First-principles data

r2SCAN meta-GGA predicts that a Ga atom (bonded to 4 O; 3.85 Å from the defect) at an O vacancy holding two H (charge 0; as two H on metals; the missing O was bonded to 2 In, 1 Ga and 1 Zn; nearest metals In at 2.1 Å, In at 2.1 Å, Ga at 2.3 Å, Zn at 2.8 Å and Ga at 3.3 Å) in amorphous In-Ga-Zn-O (In:Ga:Zn = 3:1:2) (remark: not checked against measurements; a learned potential made the glass; includes a lasting rearrangement of the glass; with the core hole its sign may differ) has a Ga 1s BE shift (initial state only) vs. mean Ga BE of the defect-free film of 0.27 eV and a Ga 1s BE shift (initial state only, same atom, defective minus pristine) of 0.10 eV.